Computed values

hybrid DFT (HSE06) predicts that the Nb 3d5/2 core level of SrNb2O6 (C2/m) has a core-level binding energy referenced to the VBM of 202.66 eV.